First-principles data

We ran HSE06 on monoclinic MnZrO4 (P2_1/c, No. 14) and found that its calculated smallest direct gap is 2.358 eV and its largest spin moment on one atom is 2.944 μB. We ran HSE06 on tetragonal Al3In2As4Sb (I-4m2, No. 119) and found that its calculated band gap is 1.39 eV. We ran SCAN on tetragonal Pd6OsZn (P4/mmm, No. 123) and found that its density of states within about 0.2 eV of the Fermi level is 0.842 states/eV per atom. When triclinic C4H4Cl2 (P-1, No. 2) is calculated with evGW@r2SCAN, the calculated band gap is 6.11 eV. When trigonal Ti3STe5 (P3m1, No. 156) is calculated with HSE06+D3(BJ), the calculated band gap is 0.00 eV. When orthorhombic Ni3IrGe2Si2 (Amm2, No. 38) is calculated with rMS-RPBEl, the density of states within about 0.2 eV of the Fermi level is 0.184 states/eV per atom. When monoclinic Sn2Cd2Ag4SOTe6 (Cm, No. 8) is calculated with r2SCAN, the energy of formation is -0.33 eV/atom. We ran MACE-MPA-0 (machine-learned potential) on orthorhombic Zn3NiLa2 (Pmm2, No. 25) and found that its lowest optical phonon at the zone centre (negative if imaginary) is 46.51 cm⁻¹. When cubic RhIrCr6 (Pm-3, No. 200) is calculated with v2-sregTM, the density of states within about 0.2 eV of the Fermi level is 1.522 states/eV per atom. As measured, unstrained MnO (AF rB1 (rhombohedrally distorted B1), R-3m) has an ordered moment of 4.45 μB (for Mn). We ran r2SCAN on rhombohedral manganous oxide (R-3m, No. 166) (-2.4% biaxial strain in the (0001) plane) and found that its highest zone-centre vibration of the computed cell is 498.8 cm⁻¹, its largest spin moment on one atom is 4.433 μB, its energy relative to the unstrained cell is 11.50 meV/atom and its mean in-plane stress, positive in tension is -7.682 GPa. We ran r2SCAN on orthorhombic AlCuW (Imma, No. 74) and found that its shear modulus (Hill average) is 137.5 GPa, its Young's modulus (Hill average) is 341.2 GPa, its Poisson's ratio (Hill average) is 0.241, its longitudinal speed of sound in a polycrystal is 5.946 km/s, its transverse speed of sound in a polycrystal is 3.475 km/s and its elastic Debye temperature is 483.9 K. When orthorhombic ZnCd3Se3Te (Pmm2, No. 25) is calculated with MACE-MPA-0 (machine-learned potential), the volume is 30.1 Å³/atom.